| crystal | system | method | remark | result |
|---|---|---|---|---|
| α-cristobalite SiO2(101) at a surface fluorine density of 4.9 nm⁻² | ligand transfer F* + SiF2Cl2 → Cl* + SiF3Cl, which hands Cl to a top Si atom (originally bonded to 3 O and 1 F), 1.63 nm² cell | transition-state theory on RPBE//r²SCAN+rVV10 | r2SCAN+rVV10 missed its lab check on barriers | log10 of the rate per vacant site in s⁻¹ for barrier crossing from the gas phase, 1 Torr and 150 °C -29.2; log10 of the rate per vacant site in s⁻¹ for barrier crossing from the gas phase, 1 Torr and 250 °C -23.6; log10 of the rate per vacant site in s⁻¹ for barrier crossing from the gas phase, 1 Torr and 350 °C -19.7 |
| YAG (yttrium aluminum garnet) | Ag substituting for Al, on the 16a site with 6 O neighbours at a mean 1.92 Å | r²SCAN with HSE06 band edges | - | zero-phonon line (ZPL) for electron capture at q = 0 3.34 eV; relaxation energy E_rel (electron capture, initial charge 0) 1.13 eV; average vibrational quantum for electron capture by a centre of charge 0 71 meV; lower bound on the Huang–Rhys factor S for electron capture in charge state 0 15.9; classical nonradiative multiphonon (NMP) barrier for electron capture in charge state 0 1.08 eV; PL FWHM (300 K, electron capture, initial charge 0) 0.71 eV |